Computed values

| Formula | Space group | Case | Theory | Remark | Base-10 logarithm of the number of vacancies per host atom needed to bind half of the phosphorus atoms at 100 °C | Base-10 logarithm of the number of vacancies per host atom needed to bind half of the phosphorus atoms at 400 °C | Base-10 logarithm of the number of vacancies per host atom needed to bind half of the phosphorus atoms at 800 °C |
|---|---|---|---|---|---|---|---|
| AuAl2 | Fm-3m | phosphorus trapped by the gold vacancy | r²SCAN | not checked against measurements; the lowest interstitial has a host atom off its site, which may take a high barrier to reach; in the undisturbed crystal it would dissolve less, bind to vacancies more strongly and perhaps move faster | -52.3 | -28.8 | -18.0 |
| IrSi | Pnma | P trapped at a vacancy of Si | RPBE on rescaled r²SCAN geometries | not checked against measurements; the lowest interstitial has a host atom off its site, which may take a high barrier to reach; in the undisturbed crystal it would dissolve less, bind to vacancies more strongly and perhaps move faster | -65.2 | -36.0 | -22.5 |